tetragonal Hf₂Pt₂In (space group P4/mbm) by DFT-r2SCAN => V_zz(Hf) 24.2 ×10²¹ V/m², EFG asymmetry (Hf) 0.35, absolute value of eQV_zz/h at the hafnium nucleus 1973 MHz, highest NQR transition frequency for Hf 418 MHz, V_zz(Pt) 20.9 ×10²¹ V/m², EFG asymmetry (Pt) 0.93
orthorhombic Y₁₁Pt₄Al₉ (space group Cmmm) by DFT-r2SCAN => V_zz(Pt) 40.8 ×10²¹ V/m², EFG asymmetry (Pt) 0.55
hexagonal CaIr₂Al₉ (space group P6/mmm) by DFT-r2SCAN => V_zz(Ir) -4.33 ×10²¹ V/m², EFG asymmetry (Ir) 0.00
monoclinic V₂Au (space group C2/m) by DFT-r2SCAN => V_zz(Au) 17.5 ×10²¹ V/m², EFG asymmetry (Au) 0.53, absolute value of eQV_zz/h at the gold nucleus 231 MHz, highest NQR transition frequency for Au 121 MHz
monoclinic Rb₆AuI₃Cl₂ (space group C2/m) by r²SCAN+rVV10 => V_zz(Au) -2.90 ×10²¹ V/m², EFG asymmetry (Au) 0.55, absolute value of eQV_zz/h at the gold nucleus 38.4 MHz, highest NQR transition frequency for Au 20.1 MHz
MnAuAl2 (space group P4/mmm) by DFT-r2SCAN => V_zz(Au) 3.59 ×10²¹ V/m², EFG asymmetry (Au) 0.00
orthorhombic NiPt₂Zn (space group Cmmm) by DFT-r2SCAN => V_zz(Pt) 12.4 ×10²¹ V/m², EFG asymmetry (Pt) 0.07
monoclinic RuIrS₄ (space group P2₁/c) by DFT-r2SCAN => V_zz(Ir) 5.54 ×10²¹ V/m², EFG asymmetry (Ir) 0.54
rhombohedral La₆RuRh₂Ir (space group R3) by DFT-r2SCAN => V_zz(Ir) -14.4 ×10²¹ V/m², EFG asymmetry (Ir) 0.00
tetragonal ZrPt₂Ag (space group I4/mmm) by DFT-r2SCAN => V_zz(Pt) 4.02 ×10²¹ V/m², EFG asymmetry (Pt) 0.00
tetragonal RhAuIn₂ (space group P4/mmm) by DFT-r2SCAN => V_zz(Au) 4.89 ×10²¹ V/m², EFG asymmetry (Au) 0.00, absolute value of eQV_zz/h at the gold nucleus 64.7 MHz, highest NQR transition frequency for Au 32.3 MHz
monoclinic Y₂Os₂Ge₂B (space group C2/m) by DFT-r2SCAN => V_zz(Os) -9.05 ×10²¹ V/m², EFG asymmetry (Os) 0.86, absolute value of eQV_zz/h at the osmium nucleus 188 MHz, highest NQR transition frequency for Os 105 MHz
hexagonal Ti₅AuSb₃ (space group P6₃/mcm) by DFT-r2SCAN => V_zz(Au) -6.22 ×10²¹ V/m², EFG asymmetry (Au) 0.00, absolute value of eQV_zz/h at the gold nucleus 82.2 MHz, highest NQR transition frequency for Au 41.1 MHz, EFG asymmetry (Sb) 0.05
Y2MgCo9 (space group R3m) by DFT-r2SCAN => V_zz(Mg) 0.15 ×10²¹ V/m², EFG asymmetry (Mg) 0.99, absolute value of eQV_zz/h at the magnesium nucleus 0.698 MHz, highest NQR transition frequency for Mg 0.185 MHz
cubic Sc₂Ir₆C (space group Fm-3m) by DFT-r2SCAN => V_zz(Ir) -3.57 ×10²¹ V/m², EFG asymmetry (Ir) 0.00, absolute value of eQV_zz/h at the iridium nucleus 70.4 MHz, highest NQR transition frequency for Ir 35.2 MHz
monoclinic La₁₂Co₅Ni (space group C2/m) by r²SCAN+rVV10 => V_zz(Ni) -1.11 ×10²¹ V/m², EFG asymmetry (Ni) 0.39, absolute value of eQV_zz/h at the nickel nucleus 4.33 MHz, highest NQR transition frequency for Ni 2.22 MHz